| Compound | Symmetry | Case | Functional | Remark | Hole effective mass mh* harmonically averaged over directions [mₑ] |
|---|---|---|---|---|---|
| GeSnBr2I2 | R3m | +2.4% uniaxial strain along [1-100] | rev-vdW-DF2 | doubtful | 2.371 |
| W₃MoS₂Se₆ | P3m1 | - | GLLB-SC | - | 1.127 |